PBEsol on HSE06 geometries gives Ge_Al-Y_Al in 2H-aluminium nitride (charge 0, spin 1/2, about C1 symmetry, nucleus: Al with 4 N at 1.87 to 1.89 Å, 3.17 Å from the atom with the most spin) (remark: this charge is never the stable one) a quadrupole coupling eQVzz/h of ²⁷Al of 1.56 MHz and a net spin on the atom (in its Voronoi cell) of 0.016 electrons.